Simulation summary

ordered Hg0.5Zn0.5Se in Pmn2_1, holes | r2SCAN with spin–orbit coupling (remark: The undoped crystal's own electrons and holes change the coefficient by 10 μV/K or more up to 10¹⁹ per cm³ at 600 K and up to 10¹⁹ at 900 K, and the second set's often at heavier doping and lower temperature too. Those values, of which some even have their sign reversed, hang on the gap, and on giving electrons and holes the same relaxation time. r2SCAN usually makes a gap too narrow. HSE06 gives these bands a gap of 0.82 eV) | thermoelectric power at 900 K and a carrier density of 1e+18 cm⁻³ -120 μV/K | thermoelectric power at 900 K and a carrier density of 1e+19 cm⁻³ 225 μV/K | thermoelectric power at 900 K and a carrier density of 1e+20 cm⁻³ 252 μV/K | thermoelectric power at 900 K and a carrier density of 1e+21 cm⁻³ 107 μV/K
Sr2Zn3O5 in Immm | r2SCAN | formation enthalpy -2.1 eV atom⁻¹